LiTlCaO3 [Imm2]; a search for the first decomposition (r2SCAN), in part estimated by learned potentials (remark: the crystal is unstable); O₂ release energy 1.35 eV per molecule
orthorhombic ZnInSbTe [Pmn2₁]; r2SCAN+rVV10; cell volume per atom 31.4 Å³ per atom
tetragonal SrCu₂Ge₂ [I4/mmm]; r2SCAN; cell volume per atom 18.4 Å³ per atom
tetragonal YRhGe₃ [I4mm]; r2SCAN; formation enthalpy -0.65 eV atom⁻¹